homogeneous gas reaction in which CoCl₂ and Al(C₂H₅)₃ swap ligands to yield Co(C₂H₅)Cl and Al(C₂H₅)₂Cl | collision-limit rate theory on r2SCAN-D4//ωB97X-D3(BJ) (remark: not checked against measurements; no saddle was found, and the real rate may be far lower; one step's saddle wasn't found in DFT; the pair may be trapped as a complex) | upper bound on log10(k∞/cm³ molecule⁻¹ s⁻¹) at 100 °C -9.5 | upper bound on log10(k∞/cm³ molecule⁻¹ s⁻¹) at 200 °C -9.5 | upper bound on log10(k∞/cm³ molecule⁻¹ s⁻¹) at 300 °C -9.5 | upper bound on log10(k∞/cm³ molecule⁻¹ s⁻¹) at 400 °C -9.4
homogeneous gas reaction in which NbH₃F₂ and AlH₃ swap ligands to yield NbH₄F and AlH₂F | collision-limit rate theory on PW6B95-D3(BJ)//ωB97X-D3(BJ) (remark: not checked against measurements; no saddle was found, and the real rate may be far lower; the pair may be trapped as a complex) | upper bound on log10(k∞/cm³ molecule⁻¹ s⁻¹) at 100 °C -14.1 | upper bound on log10(k∞/cm³ molecule⁻¹ s⁻¹) at 200 °C -12.8 | upper bound on log10(k∞/cm³ molecule⁻¹ s⁻¹) at 300 °C -11.9 | upper bound on log10(k∞/cm³ molecule⁻¹ s⁻¹) at 400 °C -11.3
gas-phase ligand exchange CuCl + Si(CH3)3(N(CH3)2) → Cu(N(CH3)2) + SiCl(CH3)3 | collision-limit rate theory on CCSD(T)//ωB97X-D3(BJ) (remark: not checked against measurements; no saddle was found, and the real rate may be far lower; the pair may be trapped as a complex) | upper bound on log10(k∞/cm³ molecule⁻¹ s⁻¹) at 100 °C -21.1 | upper bound on log10(k∞/cm³ molecule⁻¹ s⁻¹) at 200 °C -18.4 | upper bound on log10(k∞/cm³ molecule⁻¹ s⁻¹) at 300 °C -16.7 | upper bound on log10(k∞/cm³ molecule⁻¹ s⁻¹) at 400 °C -15.4
gas-phase abstraction Si(CH3)3(N(CH3)2) + Cl → Si(CH3)3(N(CH2)(CH3)) + HCl | collision theory for hard spheres 5 Å across (remark: not checked against measurements; no saddle was found, and the real rate may be far lower) | upper bound on log10(k∞/cm³ molecule⁻¹ s⁻¹) at 100 °C -9.4 | upper bound on log10(k∞/cm³ molecule⁻¹ s⁻¹) at 200 °C -9.3 | upper bound on log10(k∞/cm³ molecule⁻¹ s⁻¹) at 300 °C -9.3 | upper bound on log10(k∞/cm³ molecule⁻¹ s⁻¹) at 400 °C -9.2
protolysis reaction IrCl₃(g) + CH₃CH(CH₃)OH(g) → Ir(CH₃CH(CH₃)O)Cl₂(g) + HCl(g) | collision-limit rate theory on CCSD(T)//ωB97X-D3(BJ) (remark: the same calculation in ωB97M-V missed its lab check on rates; no saddle was found, and the real rate may be far lower; needs a change of spin, so may be far slower; the pair may be trapped as a complex; strong spin-orbit coupling is left out) | log10 k (upper bound, k in cm³ molecule⁻¹ s⁻¹, singlet path, high-pressure limit, 100 °C) -11.6 | log10 k (upper bound, k in cm³ molecule⁻¹ s⁻¹, singlet path, high-pressure limit, 200 °C) -11.7 | log10 k (upper bound, k in cm³ molecule⁻¹ s⁻¹, singlet path, high-pressure limit, 300 °C) -11.7 | log10 k (upper bound, k in cm³ molecule⁻¹ s⁻¹, singlet path, high-pressure limit, 400 °C) -11.8
the gas-phase insertion ScCp2Cl + SiF2 → Sc(SiClF2)Cp2 | collision-limit rate theory on r2SCAN-D4//ωB97X-D3(BJ) (remark: the same calculation in ωB97M-V missed its lab check on rates; no saddle was found, and the real rate may be far lower; may be far slower at low pressure; the bond is only partly broken in the product) | upper bound on log10(k∞/cm³ molecule⁻¹ s⁻¹) at 100 °C -9.5 | upper bound on log10(k∞/cm³ molecule⁻¹ s⁻¹) at 200 °C -9.5 | upper bound on log10(k∞/cm³ molecule⁻¹ s⁻¹) at 300 °C -9.4 | upper bound on log10(k∞/cm³ molecule⁻¹ s⁻¹) at 400 °C -9.4
homogeneous gas reaction in which WOF₄ and Al(CH₃)₂Cl swap ligands to yield WOClF₃ and Al(CH₃)₂F | collision-limit rate theory on ωB97M-V//ωB97X-D3(BJ) (remark: not checked against measurements; no saddle was found, and the real rate may be far lower; a second search found a slower path, over a saddle) | upper bound on log10(k∞/cm³ molecule⁻¹ s⁻¹) at 100 °C -9.8 | upper bound on log10(k∞/cm³ molecule⁻¹ s⁻¹) at 200 °C -9.7 | upper bound on log10(k∞/cm³ molecule⁻¹ s⁻¹) at 300 °C -9.7 | upper bound on log10(k∞/cm³ molecule⁻¹ s⁻¹) at 400 °C -9.6
gas-phase proton-transfer reaction ZrHF₃ + H₂ → ZrH₂F₂ + HF | collision-limit rate theory on CCSD(T)//ωB97X-D3(BJ) (remark: the same calculation in ωB97M-V missed its lab check on rates; no saddle was found, and the real rate may be far lower) | upper bound on log10(k∞/cm³ molecule⁻¹ s⁻¹) at 100 °C -39.0 | upper bound on log10(k∞/cm³ molecule⁻¹ s⁻¹) at 200 °C -32.4 | upper bound on log10(k∞/cm³ molecule⁻¹ s⁻¹) at 300 °C -28.2 | upper bound on log10(k∞/cm³ molecule⁻¹ s⁻¹) at 400 °C -25.2
the gas-phase ligand exchange MoF5 + AlI3 → MoF4I + AlFI2 | collision theory for hard spheres 5 Å across (remark: not checked against measurements; no saddle was found, and the real rate may be far lower; one step's saddle wasn't found in DFT; the pair may be trapped as a complex) | upper bound on log10(k∞/cm³ molecule⁻¹ s⁻¹) at 100 °C -9.7 | upper bound on log10(k∞/cm³ molecule⁻¹ s⁻¹) at 200 °C -9.7 | upper bound on log10(k∞/cm³ molecule⁻¹ s⁻¹) at 300 °C -9.6 | upper bound on log10(k∞/cm³ molecule⁻¹ s⁻¹) at 400 °C -9.6
gas-phase ligand exchange AlF3 + Al(N(CH3)2)3 → Al(N(CH3)2)F2 + Al(N(CH3)2)2F | collision theory for hard spheres 5 Å across (remark: not checked against measurements; no saddle was found, and the real rate may be far lower; the pair may be trapped as a complex) | upper bound on log10(k∞/cm³ molecule⁻¹ s⁻¹) at 100 °C -9.5 | upper bound on log10(k∞/cm³ molecule⁻¹ s⁻¹) at 200 °C -9.5 | upper bound on log10(k∞/cm³ molecule⁻¹ s⁻¹) at 300 °C -9.4 | upper bound on log10(k∞/cm³ molecule⁻¹ s⁻¹) at 400 °C -9.4
gas-phase oxidative-addition pathway from Ni(CO)₃ + SiHCl₃ to NiH(SiCl₃)(CO)₃ | collision-limit rate theory on CCSD(T)//ωB97X-D3(BJ) (remark: the same calculation in ωB97M-V missed its lab check on rates; no saddle was found, and the real rate may be far lower; may be far slower at low pressure; the bond is only partly broken in the product) | upper bound on log10(k∞/cm³ molecule⁻¹ s⁻¹) at 100 °C -9.6 | upper bound on log10(k∞/cm³ molecule⁻¹ s⁻¹) at 200 °C -9.8 | upper bound on log10(k∞/cm³ molecule⁻¹ s⁻¹) at 300 °C -10.4 | upper bound on log10(k∞/cm³ molecule⁻¹ s⁻¹) at 400 °C -10.9
the gas-phase abstraction Al(CH3CH(CH3)O)(CH3)2 + Br → Al(CH3CH(CH2)O)(CH3)2 + HBr | collision-limit rate theory on CCSD(T)//ωB97X-D3(BJ) (remark: this method's rates of abstraction were about tenfold off measurements; no saddle was found, and the real rate may be far lower; the pair may be trapped as a complex) | upper bound on log10(k∞/cm³ molecule⁻¹ s⁻¹) at 100 °C -17.3 | upper bound on log10(k∞/cm³ molecule⁻¹ s⁻¹) at 200 °C -15.2 | upper bound on log10(k∞/cm³ molecule⁻¹ s⁻¹) at 300 °C -13.9 | upper bound on log10(k∞/cm³ molecule⁻¹ s⁻¹) at 400 °C -12.9
the gas-phase reaction Al(CH3CH(CH3)O)(CH3)2 + Si(NH2)(OSiH3)3 → Al(NHSi(OSiH3)3)(CH3)2 + CH3CH(CH3)OH, second reactant: a molecular model of an amino group on oxide; surface modeled: silicon oxynitride | collision-limit rate theory on PW6B95-D3(BJ)//ωB97X-D3(BJ) (remark: not checked against measurements; no saddle was found, and the real rate may be far lower; the pair has a much lower bound form, so the molecule may stay on the site instead; the new group bends back onto the metal, which a surface may not allow; the path was sought to a higher form of the product, so it may be slower) | upper bound on log10(k∞/cm³ molecule⁻¹ s⁻¹) at 100 °C -12.9 | upper bound on log10(k∞/cm³ molecule⁻¹ s⁻¹) at 200 °C -12.4 | upper bound on log10(k∞/cm³ molecule⁻¹ s⁻¹) at 300 °C -12.1 | upper bound on log10(k∞/cm³ molecule⁻¹ s⁻¹) at 400 °C -11.9
gas-phase abstraction reaction of Br atoms with SiH₃N(CH₃)₂ to give SiH₃N(CH₂)(CH₃) and HBr | collision-limit rate theory on ωB97M-V//ωB97X-D3(BJ) (remark: no saddle was found, and the real rate may be far lower) | upper bound on log10(k∞/cm³ molecule⁻¹ s⁻¹) at 100 °C -10.8 | upper bound on log10(k∞/cm³ molecule⁻¹ s⁻¹) at 200 °C -10.1 | upper bound on log10(k∞/cm³ molecule⁻¹ s⁻¹) at 300 °C -9.8 | upper bound on log10(k∞/cm³ molecule⁻¹ s⁻¹) at 400 °C -9.5
gas-phase proton-transfer reaction RuClF(CO)₃ + HF → RuF₂(CO)₃ + HCl | collision-limit rate theory on PBE0-D3(BJ)//ωB97X-D3(BJ) (remark: the same calculation in ωB97M-V missed its lab check on rates; no saddle was found, and the real rate may be far lower) | upper bound on log10(k∞/cm³ molecule⁻¹ s⁻¹) at 100 °C -17.5 | upper bound on log10(k∞/cm³ molecule⁻¹ s⁻¹) at 200 °C -15.8 | upper bound on log10(k∞/cm³ molecule⁻¹ s⁻¹) at 300 °C -14.6 | upper bound on log10(k∞/cm³ molecule⁻¹ s⁻¹) at 400 °C -13.8
homogeneous gas reaction in which NbH₃Cl₂ and AlH₃ swap ligands to yield NbH₄Cl and AlH₂Cl | collision-limit rate theory on PW6B95-D3(BJ)//ωB97X-D3(BJ) (remark: not checked against measurements; no saddle was found, and the real rate may be far lower; the pair may be trapped as a complex) | upper bound on log10(k∞/cm³ molecule⁻¹ s⁻¹) at 100 °C -15.1 | upper bound on log10(k∞/cm³ molecule⁻¹ s⁻¹) at 200 °C -13.6 | upper bound on log10(k∞/cm³ molecule⁻¹ s⁻¹) at 300 °C -12.6 | upper bound on log10(k∞/cm³ molecule⁻¹ s⁻¹) at 400 °C -11.9
the gas-phase protolysis RhCl3 + CH3CH2OH → Rh(CH3CH2O)Cl2 + HCl | collision-limit rate theory on ωB97M-V//ωB97X-D3(BJ) (remark: this method missed its lab check on rates; no saddle was found, and the real rate may be far lower; a ground state's spin is unsure) | upper bound on log10(k∞/cm³ molecule⁻¹ s⁻¹) at 100 °C -12.1 | upper bound on log10(k∞/cm³ molecule⁻¹ s⁻¹) at 200 °C -11.7 | upper bound on log10(k∞/cm³ molecule⁻¹ s⁻¹) at 300 °C -11.5 | upper bound on log10(k∞/cm³ molecule⁻¹ s⁻¹) at 400 °C -11.3
gas-phase ligand exchange Ta((CH3)3CN)(N(CH3)2)3 + AlH(CH3)2 → TaH((CH3)3CN)(N(CH3)2)2 + Al(N(CH3)2)(CH3)2 | collision-limit rate theory on PBE0-D3(BJ)//ωB97X-D3(BJ) (remark: not checked against measurements; no saddle was found, and the real rate may be far lower; the pair may be trapped as a complex) | upper bound on log10(k∞/cm³ molecule⁻¹ s⁻¹) at 100 °C -9.5 | upper bound on log10(k∞/cm³ molecule⁻¹ s⁻¹) at 200 °C -9.5 | upper bound on log10(k∞/cm³ molecule⁻¹ s⁻¹) at 300 °C -9.4 | upper bound on log10(k∞/cm³ molecule⁻¹ s⁻¹) at 400 °C -9.4
gas-phase proton-transfer reaction MoH(O)₂Br + H₂ → MoH₂(O)₂ + HBr | collision-limit rate theory on PW6B95-D3(BJ)//ωB97X-D3(BJ) (remark: the same calculation in ωB97M-V missed its lab check on rates; no saddle was found, and the real rate may be far lower) | upper bound on log10(k∞/cm³ molecule⁻¹ s⁻¹) at 100 °C -29.2 | upper bound on log10(k∞/cm³ molecule⁻¹ s⁻¹) at 200 °C -24.9 | upper bound on log10(k∞/cm³ molecule⁻¹ s⁻¹) at 300 °C -22.0 | upper bound on log10(k∞/cm³ molecule⁻¹ s⁻¹) at 400 °C -20.0
gas-phase proton-transfer reaction ScBr₂Cl + HCl → ScBrCl₂ + HBr | collision-limit rate theory on ωB97M-V//ωB97X-D3(BJ) (remark: this method missed its lab check on rates; no saddle was found, and the real rate may be far lower) | upper bound on log10(k∞/cm³ molecule⁻¹ s⁻¹) at 100 °C -9.7 | upper bound on log10(k∞/cm³ molecule⁻¹ s⁻¹) at 200 °C -9.6 | upper bound on log10(k∞/cm³ molecule⁻¹ s⁻¹) at 300 °C -9.6 | upper bound on log10(k∞/cm³ molecule⁻¹ s⁻¹) at 400 °C -9.6
homogeneous gas reaction in which TiH₃Br and BH₃ swap ligands to yield TiH₄ and BH₂Br | collision-limit rate theory on ωB97M-V//ωB97X-D3(BJ) (remark: not checked against measurements; no saddle was found, and the real rate may be far lower; the pair may be trapped as a complex) | upper bound on log10(k∞/cm³ molecule⁻¹ s⁻¹) at 100 °C -26.0 | upper bound on log10(k∞/cm³ molecule⁻¹ s⁻¹) at 200 °C -22.5 | upper bound on log10(k∞/cm³ molecule⁻¹ s⁻¹) at 300 °C -20.1 | upper bound on log10(k∞/cm³ molecule⁻¹ s⁻¹) at 400 °C -18.5
gas-phase proton-transfer reaction HfH₃F + H₂ → HfH₄ + HF | collision-limit rate theory on PBE0-D3(BJ)//ωB97X-D3(BJ) (remark: the same calculation in ωB97M-V missed its lab check on rates; no saddle was found, and the real rate may be far lower) | upper bound on log10(k∞/cm³ molecule⁻¹ s⁻¹) at 100 °C -42.0 | upper bound on log10(k∞/cm³ molecule⁻¹ s⁻¹) at 200 °C -35.0 | upper bound on log10(k∞/cm³ molecule⁻¹ s⁻¹) at 300 °C -30.4 | upper bound on log10(k∞/cm³ molecule⁻¹ s⁻¹) at 400 °C -27.2
the gas-phase protolysis HfF4 + H2O2 → Hf(OOH)F3 + HF | collision-limit rate theory on CCSD(T)//ωB97X-D3(BJ) (remark: the same calculation in ωB97M-V missed its lab check on rates; no saddle was found, and the real rate may be far lower) | upper bound on log10(k∞/cm³ molecule⁻¹ s⁻¹) at 100 °C -12.2 | upper bound on log10(k∞/cm³ molecule⁻¹ s⁻¹) at 200 °C -11.6 | upper bound on log10(k∞/cm³ molecule⁻¹ s⁻¹) at 300 °C -11.2 | upper bound on log10(k∞/cm³ molecule⁻¹ s⁻¹) at 400 °C -10.9
gas-phase ligand exchange Sc(Me-amd)Cp2 + AlH3 → ScH(Me-amd)Cp + AlH2Cp, Me-amd: N,N'-dimethylacetamidinate | collision-limit rate theory on PBE0-D3(BJ)//ωB97X-D3(BJ) (remark: not checked against measurements; no saddle was found, and the real rate may be far lower; the pair may be trapped as a complex) | upper bound on log10(k∞/cm³ molecule⁻¹ s⁻¹) at 100 °C -22.5 | upper bound on log10(k∞/cm³ molecule⁻¹ s⁻¹) at 200 °C -19.3 | upper bound on log10(k∞/cm³ molecule⁻¹ s⁻¹) at 300 °C -17.2 | upper bound on log10(k∞/cm³ molecule⁻¹ s⁻¹) at 400 °C -15.7
gas-phase ligand exchange between VCl₄ and Al(N(CH₃)₂)3 to form V(N(CH₃)₂)Cl₃ and Al(N(CH₃)₂)2Cl | collision theory for hard spheres 5 Å across (remark: not checked against measurements; no saddle was found, and the real rate may be far lower; the pair may be trapped as a complex) | upper bound on log10(k∞/cm³ molecule⁻¹ s⁻¹) at 100 °C -9.6 | upper bound on log10(k∞/cm³ molecule⁻¹ s⁻¹) at 200 °C -9.6 | upper bound on log10(k∞/cm³ molecule⁻¹ s⁻¹) at 300 °C -9.5 | upper bound on log10(k∞/cm³ molecule⁻¹ s⁻¹) at 400 °C -9.5
gas-phase ligand exchange TiH2CpCl + SiH4 → TiH3Cp + SiH3Cl | collision-limit rate theory on CCSD(T)//ωB97X-D3(BJ) (remark: not checked against measurements; no saddle was found, and the real rate may be far lower; one step's saddle wasn't found in DFT) | upper bound on log10(k∞/cm³ molecule⁻¹ s⁻¹) at 100 °C -27.7 | upper bound on log10(k∞/cm³ molecule⁻¹ s⁻¹) at 200 °C -23.5 | upper bound on log10(k∞/cm³ molecule⁻¹ s⁻¹) at 300 °C -20.8 | upper bound on log10(k∞/cm³ molecule⁻¹ s⁻¹) at 400 °C -18.8
gas-phase proton-transfer reaction ZrF₄ + H₂O₂ → Zr(OOH)F₃ + HF | collision-limit rate theory on PBE0-D3(BJ)//ωB97X-D3(BJ) (remark: the same calculation in ωB97M-V missed its lab check on rates; no saddle was found, and the real rate may be far lower) | upper bound on log10(k∞/cm³ molecule⁻¹ s⁻¹) at 100 °C -13.6 | upper bound on log10(k∞/cm³ molecule⁻¹ s⁻¹) at 200 °C -12.7 | upper bound on log10(k∞/cm³ molecule⁻¹ s⁻¹) at 300 °C -12.1 | upper bound on log10(k∞/cm³ molecule⁻¹ s⁻¹) at 400 °C -11.6
the gas-phase protolysis Ta(OH)3F2 + H2O → Ta(OH)4F + HF | collision-limit rate theory on PW6B95-D3(BJ)//ωB97X-D3(BJ) (remark: the same calculation in ωB97M-V missed its lab check on rates; no saddle was found, and the real rate may be far lower) | upper bound on log10(k∞/cm³ molecule⁻¹ s⁻¹) at 100 °C -15.5 | upper bound on log10(k∞/cm³ molecule⁻¹ s⁻¹) at 200 °C -14.3 | upper bound on log10(k∞/cm³ molecule⁻¹ s⁻¹) at 300 °C -13.5 | upper bound on log10(k∞/cm³ molecule⁻¹ s⁻¹) at 400 °C -12.9
gas-phase proton-transfer reaction NiCl₂ + CH₃SH → Ni(CH₃S)Cl + HCl | collision-limit rate theory on PW6B95-D3(BJ)//ωB97X-D3(BJ) (remark: the same calculation in ωB97M-V missed its lab check on rates; no saddle was found, and the real rate may be far lower) | upper bound on log10(k∞/cm³ molecule⁻¹ s⁻¹) at 100 °C -13.4 | upper bound on log10(k∞/cm³ molecule⁻¹ s⁻¹) at 200 °C -12.4 | upper bound on log10(k∞/cm³ molecule⁻¹ s⁻¹) at 300 °C -11.8 | upper bound on log10(k∞/cm³ molecule⁻¹ s⁻¹) at 400 °C -11.4